Within DFT-LDA, barium zirconium tin oxide (Ba3ZrSn2O9) (space group P-3m1) (remark: doubtful: it includes the strain energy of another functional's geometry) is found to have an enthalpy of mixing ΔH_mix from the Pm-3m end members BaSnO3 and BaZrO3 of -22.80 meV atom⁻¹.